| formula | symmetry | system | method | mh* in the lightest direction (HSE06) [m_0] | HSE06-calculated hole mass mh along the highest-mass direction [m_0] | assured m*_DOS,h (HSE06) [m_0] | Nv*K* for holes (HSE06) | assured hole Fermi surface complexity factor (HSE06) | minimum same-k energy spacing between the topmost valence band and the next near the valence band maximum in HSE06 [eV] |
|---|---|---|---|---|---|---|---|---|---|
| BaAs2P | C2/m, no. 12 | carriers: holes | HSE06 | 0.28 | 3.02 | 1.05 | 2.6 | 2.6 | 0.62 |